formula  space group  system  functional  remark  result
In6Al2O  #225  -  DFT (r2SCAN)  without LO-TO splitting  highest zone-center phonon frequency 195 cm⁻¹
InGaO3  #36  -0.75% uniaxial deformation along [100]  rVV10  -  lowest optical phonon at the zone centre (negative if imaginary) 67.78 cm⁻¹